First-principles data

| Formula | Space group | Case | Theory | Remark | Result | experiment |
|---|---|---|---|---|---|---|
| α-quartz silicon(IV) oxide | - | complex of aluminum at the silicon position and a hydrogen interstitial defect (Al(Si)–H(i)) | PBE0 | - | (+/0) CTL above the VBM 0.55 eV | - |
| BiCu3O2(SeO3)2Cl | Pmmn | - | HSE06 hybrid DFT | - | calculated single-layer band gap 3.15 eV | - |
| Ag4CdSi2S7 | Cc | electron self-trapping | r2SCAN meta-GGA | no self-trapped carrier was found | EST 0.00 eV | - |
| Ba2Zn2Bi2O (10-10) surface | P6_3/mmc | terminated by half a plane of Ba over Zn2Bi2O | r²SCAN+rVV10 | - | γ_surf 1.0 J/m^2 | - |
| distrontium stannate (010) surface | Cmce | terminated by O over Sr | r2SCAN meta-GGA | - | γ_surf 0.8 J/m^2 | - |
| In6WO12 (11-20) surface | R-3 | terminated by In over O, O, In and O, from the bulk band edges | HSE06 hybrid DFT | - | valence band maximum below the vacuum level 6.8 eV | - |
| lithium hexahydridoplatinate(IV) | Fm-3m | missing hydrogen atom (v(H)) | r²SCAN with HSE06 band edges | - | luminescence band width at 300 K for capture of a hole by the defect with charge 0 0.80 eV | - |
| Cs<sub>2</sub>NaErCl<sub>6</sub> | Fm-3m, cubic | Ho replacing Na | r²SCAN+rVV10 with HSE06 band edges | - | luminescence band width at 300 K for capture of a hole by the defect with charge +1 0.46 eV | - |
| silicon(IV) selenide | P2_1/c | arsenic at the selenium position (As(Se)), site 4e at 0.49 0.19 0.73, in the growth that favours it most | r²SCAN+rVV10 with HSE06 band edges | - | defect formation energy with EF halfway between the VBM and CBM 1.07 eV | - |
| Sr2Ir3CuGa4 | P-4m2 | (112) surface, ending in IrGa over Sr2IrCuGa2 | r2SCAN meta-GGA | - | direction-averaged surface stress (tensile positive) 1.3 N/m | - |
| cubic yttrium(III) oxide | Ia-3 | complex of silicon at the yttrium position and a missing oxygen atom (Si(Y)–v(O)) | HSE06 hybrid DFT | some electrons of Si_Y(-2) may be the host's own | association energy (n-type limit, EF = Ec, isolated defects minus complex) 1.58 eV | - |
| rubidium iron diphosphate (010) surface | P2_1/c | terminated by half a plane of O over O, O, O, FePO, P, Rb, O, O, O, O, Rb, P, FePO, O, O, O and 2 O, from the bulk band edges | HSE06 hybrid DFT | - | electron affinity 4.8 eV | - |
| NiInGaF6 (0001) surface | P312 | terminated by half a plane of In over 3 F, from the bulk band edges | r²SCAN+U | - | electron affinity 2.7 eV | - |
| Ba2Sr3InAl5 (10-10) surface | P-6m2 | terminated by half a plane of Ba over Sr2InAl | r2SCAN meta-GGA | - | electron work function 2.5 eV | - |
| Ce2Mo2C3 (001) surface | C2/m | terminated by C over Ce | r2SCAN meta-GGA | - | electron work function 2.2 eV | - |
| niobium monoarsenide (103) surface | I4_1md | terminated by Nb over NbAs | r2SCAN meta-GGA | - | electron work function 3.8 eV | - |
| Sr3Al2As4 | C2/c | neutral Sr vacancy, site 4e at 0 0.1 0.25, Sr-rich | r²SCAN+rVV10 | - | defect formation energy 4.5 eV | - |
| potassium hexafluoroarsenate(V) | R-3m | (11-20) slab, terminated by 2 F over KAsF2 | r2SCAN meta-GGA | - | calculated surface bandgap Eg 6.36 eV | - |
| BaHgSe2 | Pmc21 | K on Ba's site, site 2a at 0 0.39 0.32 | r²SCAN+rVV10 with HSE06 band edges | - | (0/−) CTL above the VBM 0.06 eV; (0/−) CTL below the CBM 1.50 eV | - |
| 4H-Ge | P63/mmc | B on Ge's site, site 4e at 0 0 0.09 | DD-RSH-CAM | - | (0/−) CTL above the VBM 0.02 eV; (0/−) CTL below the CBM 0.49 eV | Ge (Fd-3m): defect level above the valence band = 0.01 eV (for B, acceptor, substitutional); Ge (diamond, Fd-3m): defect level above the valence band = 0.011 eV (for B, shallow acceptor) |
| SrPd2Si2 (101) surface | I4/mmm | terminated by Sr over Pd and, on the other side, terminated by Pd over Si | r2SCAN meta-GGA | - | surface energy γ̄ (mean of top and bottom surfaces) 1.17 J/m^2; mean direction-averaged surface stress (tensile positive) 1.0 N/m | - |
| Ba8Ni6N7 (010) surface | C2/c | terminated by 2 Ba over 2 N | r2SCAN meta-GGA | - | direction-averaged surface stress (tensile positive) 0.8 N/m | - |
| ordered Mg0.5Hg0.5Te | I-42d | mercury-on-magnesium antisite (Hg(Mg)), in the growth that favours it most | r²SCAN+rVV10 with HSE06 band edges | - | formation energy (charge +2, Fermi level at VBM) 0.13 eV; formation energy (charge +1, Fermi level at VBM) 0.25 eV; formation energy (charge 0, Fermi level at VBM) -0.01 eV; formation energy (charge -1, Fermi level at VBM) 2.37 eV | - |
| SnVO(PO4) | P-1 | (100) slab, terminated by O over Sn | r²SCAN+U | - | outward relaxation of surface O atoms relative to the slab center -0.15 angstrom | - |